AgBiCa$_2$Se$_4$ (P2/m, No. 10), neutral vacancy on the bismuth sublattice, 32-atom cell | vdW-DF2 (remark: doubtful: the moment doesn't fit the electron count, so bands are partly filled on this k-mesh) | total magnetization of the cell 1.133 μ_B | maximum site-projected spin moment 0.119 μ_B
C$_5$Ta$_2$Ti$_4$ (C2/m, No. 12), (110)-oriented surface, 8.8 Å film | r²SCAN | mean nearest-neighbour distance 2.050 angstrom | slab thickness between the outermost nuclei 7.868 angstrom | minimum interatomic distance 1.971 angstrom
Cl$_3$SnTl (R$\bar{3}$, No. 148), indium incorporated on the tin sublattice, 1 in 6 | r²SCAN+rVV10 (remark: doubtful: it includes the strain energy of another functional's geometry) | substitutional energy 0.5 eV
Au$_4$Mg$_3$Sn (Im$\bar{3}$m, No. 229), gallium incorporated on the tin sublattice, 1 in 4 | GGA-PBEsol | substitutional energy -0.4 eV
In5AlP6 (Pmm2) | r²SCAN | calculated largest gap near E$_F$ 1.368 eV | calculated energy gap between occupied and unoccupied states 1.368 eV
Ga2BN2P (Imm2), (100) surface, 9.6 Å film | r²SCAN | surface energy per unit area 1.2 J/m2
Br$_6$GeRbSb (P312, No. 149), (11$\bar{2}$0)-oriented surface, 7.2 Å film | PBEsol+D3(BJ) (remark: doubtful: it includes the strain energy of another functional's geometry) | surface energy per unit area 0.2 J/m2
BaGaPd$_2$ (R$\bar{3}$m, No. 166), (11$\bar{2}$0)-oriented surface, 8.8 Å film | HSEsol+SOC | calculated bandgap 0.0 eV
Cu$_2$MnS$_4$Si (I$\bar{4}$2m, No. 121), (100)-oriented surface, 5.3 Å film | HSE (remark: doubtful: it includes the strain energy of another functional's geometry) | surface energy per unit area 0.5 J/m2
CuPtSrZn (R3m, No. 160), mercury incorporated on the zinc sublattice, 1 in 8 | r²SCAN | lattice constant a 4.375 angstrom | unit-cell edge length c 15.69 angstrom | average distance from the impurity site to the 6 nearest atoms 2.653 angstrom | ΔV/V (per-atom volumes) 1.169 %
HfMoO$_4$ (I4$_1$/amd, No. 141), (110)-oriented surface, 7.0 Å film | HSE (remark: doubtful: two programs disagree under PBEsol) | surface energy per unit area 1.4 J/m2
CrFeNi6 (P4/mmm), neutral Cr-on-Ni antisite (next to 4 Cr and 8 Ni), 32-atom cell | SCAN+rVV10 | density of states within about 0.4 eV of the Fermi energy 0.769 states/eV per atom | spin polarisation near the Fermi level 3.45 % | total magnetization of the cell 39.27 μ_B | maximum site-projected spin moment 3.165 μ_B